Computed values

WC predicts that MgTiAu4 [Cmmm] (remark: doubtful: it includes the strain energy of another functional's geometry) has a formation energy of -0.5 eV per atom.